Simulation summary

revPBE+D3 run on hcp holmium (P6_3/mmc) (remark: 4f moments left out) finished: net magnetic moment μ = 0.00 μB per atom; vs expt.: saturation moment per atom 10.3 μB (observed saturation moment)